crystal  symmetry  theory  remark  magnetic moment [Bohr magnetons per atom]
NdAsTe  I4/mmm  GGA-PBE  4f moments left out  0.00
Ru2HfGe  Fm-3m  GGA-PBE  -  0.00
BaLi4Te3  P4/mmm  r²SCAN  -  0.00
SnPdLa  Imm2  r²SCAN  -  0.00